{"compound": "α-gallium oxide", "method": "r²SCAN", "elastic stiffness c44 [GPa]": 88.29, "VRH Poisson's ratio": 0.310, "polycrystalline longitudinal sound velocity [km s⁻¹]": 7.590, "polycrystalline transverse sound velocity [km s⁻¹]": 3.985, "elastic Debye temperature θD [K]": 621.8, "lab value": "Ga2O3 (C2/m): Debye temperature = 738 K; Ga2O3 (β, C2/m): Poisson's ratio = 0.295 (single crystal)"}
{"compound": "CdAg2O4", "space_group": "No. 88", "method": "PET-OMat-S+D3(BJ) (machine-learned potential)", "elastic stiffness c44 [GPa]": 40.01, "VRH Poisson's ratio": 0.332, "polycrystalline longitudinal sound velocity [km s⁻¹]": 4.763, "polycrystalline transverse sound velocity [km s⁻¹]": 2.388, "elastic Debye temperature θD [K]": 343.2}
{"compound": "In2BP3", "space_group": "No. 119", "method": "PET-MAD-S 1.6 (machine-learned potential)", "elastic stiffness c44 [GPa]": 50.39, "VRH Poisson's ratio": 0.289, "HV (empirical estimate) [GPa]": 6.374, "polycrystalline longitudinal sound velocity [km s⁻¹]": 5.601, "polycrystalline transverse sound velocity [km s⁻¹]": 3.051, "elastic Debye temperature θD [K]": 371.1}
{"compound": "HfGeTe", "space_group": "No. 129", "method": "PBEsol", "elastic stiffness c44 [GPa]": 79.08, "VRH Poisson's ratio": 0.237, "polycrystalline longitudinal sound velocity [km s⁻¹]": 4.394, "polycrystalline transverse sound velocity [km s⁻¹]": 2.581, "elastic Debye temperature θD [K]": 310.4}